First-principles data

* TiN, (110) surface, 8.9 Å thin film: PBEsol average distance from each atom to its closest neighbor 2.034 Å, extent of the slab's atomic coordinates along the surface normal 7.386 Å, minimum nearest-neighbour distance 1.978 Å
* In4Au (Ccce), (001) surface, 12.8 Å thin film: PBEsol average distance from each atom to its closest neighbor 2.791 Å, extent of the slab's atomic coordinates along the surface normal 11.48 Å, minimum nearest-neighbour distance 2.739 Å